{"compound": "In₃Ga₄As₂Sb₅", "space_group": "P1", "system": "V_As⁰ defect (next to 3 Ga and 1 In), 28-atom host supercell, chemical potentials taken from the elemental phases", "method": "TM", "remark": "doubtful: it includes the strain energy of another functional's geometry", "ΔEf [eV]": 2.33}
{"compound": "Ti4GaAlN2", "space_group": "P-6m2", "system": "neutral Al vacancy, 32-atom cell, from the pure elements", "method": "MS1", "remark": "doubtful: it includes the strain energy of another functional's geometry", "ΔEf [eV]": 3.30}
{"compound": "Y2Sc3InN6", "space_group": "P2/m", "system": "neutral N vacancy (next to 1 In, 3 Sc and 2 Y), 24-atom cell, from the pure elements", "method": "optB88-vdW", "remark": "doubtful: it includes the strain energy of another functional's geometry", "ΔEf [eV]": 3.13}
{"compound": "HfZrV₄", "space_group": "F4̄3m", "system": "v_Hf⁰ defect, 24-atom host supercell, chemical potentials taken from the elemental phases", "method": "HSE06 hybrid DFT", "remark": "doubtful: it includes the strain energy of another functional's geometry", "ΔEf [eV]": 1.89}
{"compound": "La₄Pt₃Au", "space_group": "Pmm2", "system": "Au_Pt⁰ defect (site 3 of 3), 32-atom host supercell, chemical potentials taken from the elemental phases", "method": "r2SCAN+SOC", "remark": "doubtful: it includes the strain energy of another functional's geometry", "ΔEf [eV]": 0.50}
{"compound": "Mg₃AgIn₁₂", "space_group": "P4/mmm", "system": "Nᵢ⁰ defect, 32-atom host supercell, chemical potentials taken from the elemental phases", "method": "DFT (PBEsol)", "ΔEf [eV]": 0.58}
{"compound": "LaIrSbO₆", "space_group": "P312", "system": "Oᵢ⁰ defect, 27-atom host supercell, chemical potentials taken from the elemental phases", "method": "HSE06 hybrid DFT", "remark": "doubtful: it includes the strain energy of another functional's geometry", "ΔEf [eV]": 0.82}
{"compound": "Ga₆PAs₄Sb", "space_group": "Cm", "system": "V_As⁰ defect (site 4 of 4), 36-atom host supercell, chemical potentials taken from the elemental phases", "method": "r2SCAN meta-GGA", "ΔEf [eV]": 3.27}
{"compound": "barium sulfate (BaSO₄)", "space_group": "Pnma", "system": "V_Ba⁰ defect, 48-atom host supercell, chemical potentials taken from the elemental phases", "method": "MACE-MPA-0+D3(BJ) (machine-learned potential)", "ΔEf [eV]": 10.31}
{"compound": "Ga₈P₆AsSb", "space_group": "Amm2", "system": "V_P⁰ defect (site 3 of 3), 32-atom host supercell, chemical potentials taken from the elemental phases", "method": "DFT-LDA", "remark": "doubtful: it includes the strain energy of another functional's geometry", "ΔEf [eV]": 3.48}
{"compound": "HfZr₂C₂N", "space_group": "P3m1", "system": "V_C⁰ defect (next to 3 Hf and 3 Zr), 24-atom host supercell, chemical potentials taken from the elemental phases", "method": "HSE06 hybrid DFT", "remark": "doubtful: it includes the strain energy of another functional's geometry", "ΔEf [eV]": 2.05}
{"compound": "IrZnGa₄", "space_group": "I4/mcm", "system": "V_Ir⁰ defect, 24-atom host supercell, chemical potentials taken from the elemental phases", "method": "HSE06 hybrid DFT", "remark": "doubtful: it includes the strain energy of another functional's geometry", "ΔEf [eV]": 2.39}